1. TaW$_{5}$(100) slab (space group C2/m), 14.3 Å thick layer: DFT-r2SCAN (remark: doubtful) density of states within about 0.2 eV of the Fermi energy 0.614 states/eV per atom
2. Cu$_{2}$ZrS$_{3}$ (space group C2/m): DFT-PBEsol electron band mass 0.79 mₑ
3. Cd2SeTe (space group Pmc21), (110) surface, 11.5 Å film: vdW-DF3-opt1 valence band maximum below the vacuum level 5.6 eV
4. Au3Ag2Sn2 (space group C2/m), Cd substituting for Ag, 1 in 8: DFT-HSE06 density of states within about 0.4 eV of the Fermi energy 0.262 states/eV per atom
5. GdNi$_{4}$As$_{2}$(100) slab (space group P4$_{2}$/mnm), 10.8 Å thick layer: DFT-HSE06 (remark: doubtful) workfunction 4.8 eV
6. Ca$_{3}$PbMo$_{2}$O$_{10}$ (space group Pmm2): DFT-HSE06 calculated band gap 3.4 eV
7. HfRuPdGa (space group I-4m2), (100) surface, 6.3 Å film: PET-OMAD-S (machine-learned potential) specific surface energy 1.8 J/m²
8. MgZn7O8 (space group C2/m), neutral O vacancy (site 1 of 4), 48-atom cell, from the pure elements: DFT-PBEsol energy of formation 4.7 eV
9. beta-LiFePO$_{4}$, copper-on-iron substitution, 1 out of 4: HISS (remark: doubtful) calculated widest DOS gap near the Fermi level E$_{F}$ 2.747 eV
10. Ca$_{2}$ZrO$_{4}$(010) slab (space group Pbam), 9.8 Å thick layer: MACE-MPA-0 (machine-learned potential) specific surface energy 1.1 J/m²
11. Ba$_{2}$PtCu (space group R3m): DFT-PBEsol E$_{f}$ -0.4 eV per atom
12. BeTl2GeTe4 (space group I-42m), (001) surface, 6.5 Å film: DFT-HSE06 valence band maximum below the vacuum level 4.9 eV
13. MnAl2Ge, (001) film, about 8 Å thick (on the ordered crystal's own axes): BEEF-vdW workfunction 3.7 eV
14. Ti$_{6}$PdBi (space group Pm-3): r²SCAN+SOC density of states within about 0.4 eV of the Fermi energy 1.018 states/eV per atom
15. Ti$_{2}$GeN(11-20) slab (space group R-3m), 4.5 Å thick layer: PBEsol+DMFT maximum dynamically screened moment of a d shell in the paramagnetic state 0.238 μB, max. instantaneous d moment 1.565 μB, m*/m$_{band}$ 1.277
16. Cu2ZnSnS4 (space group I-4), Pd substituting for Zn, 1 in 4: DD-RSH-CAM (remark: doubtful) cell spin magnetic moment 0.000 μB
17. AlBN2 (space group P-4m2), neutral B vacancy, 32-atom cell: PBEsol+SOC (remark: doubtful: the cell, or its vacuum, may be too small for this result) cell spin magnetic moment 0.499 μB, maximum spin magnetic moment on a single atom 0.166 μB
18. Pd$_{7}$CuP$_{2}$ (space group I4/mmm): DFT-HSE06 calculated band gap 0.0 eV
19. BaCuZn2 (space group R3m), (11-20) surface, 4.3 Å film: DFT-PBEsol workfunction 2.9 eV
20. Y$_{2}$TiNbSi$_{2}$ (space group P-4m2), neutral vacant titanium site, simulation box of 24 atoms: DFT-HSE06 density of states within about 0.4 eV of the Fermi energy 0.508 states/eV per atom, maximum spin magnetic moment on a single atom 1.050 μB
21. Ti$_{4}$Au$_{4}$Al$_{3}$Tl (space group P-43m): DFT-PBEsol (remark: doubtful) average high-frequency dielectric constant 26.29, static refractive index n(0) averaged over directions 5.127
22. V$_{5}$S$_{4}$ (space group I4/m): r²SCAN+SOC density of states within about 0.4 eV of the Fermi energy 0.594 states/eV per atom
23. Sr$_{2}$SiF$_{8}$(001) slab (space group C2/m), 13.1 Å thick layer: r²SCAN+SOC (remark: doubtful: it includes the strain energy of another functional's geometry) specific surface energy 0.6 J/m²
24. SrRhSn (space group P4/nmm), neutral vacant rhodium site, 24 atoms per supercell, pure elements as reference: DFT-PBEsol energy of formation 1.0 eV
25. BaPt2As2 (space group I4/mmm), (100) surface, 6.7 Å film: DFT (LDA) (remark: doubtful: it includes the strain energy of another functional's geometry) specific surface energy 1.2 J/m²
26. Sc$_{3}$Ru$_{2}$In$_{3}$ (space group P31m), neutral indium on the scandium site, 24 atoms per supercell, pure elements as reference: DFT-HSE06 (remark: doubtful: it includes the strain energy of another functional's geometry) energy of formation 1.3 eV
27. CaCu5-type YFe5 (space group P6/mmm), Lu substituting for Y, 1 in 6: r²SCAN+rVV10 density of states within about 0.4 eV of the Fermi energy 0.748 states/eV per atom, spin polarization ratio near the Fermi energy -60.88 %, cell spin magnetic moment 72.92 μB, maximum spin magnetic moment on a single atom 2.818 μB
28. K2B2ZrO6 (space group R-3m), Ca substituting for K, 1 in 8: r²SCAN+D3(BJ)-ATM energy of substitution 0.6 eV
29. Mg6CdZnO8 (space group C2/m), neutral F interstitial, 32-atom cell: LDA (VWN) cell spin magnetic moment 1 μB, maximum spin magnetic moment on a single atom 0.424 μB
30. MoWO$_{4}$F$_{4}$ (space group C2/m): r²SCAN+rVV10 E$_{f}$ -2.5 eV per atom
31. TiTaWAl(110) slab (space group P4mm), 9.2 Å thick layer: DFT-HSE06 calculated band gap 0.0 eV
32. Mg$_{2}$La$_{3}$Ag(101) slab (space group P4/mmm), 11.0 Å thick layer: DFT-HSE06 workfunction 2.8 eV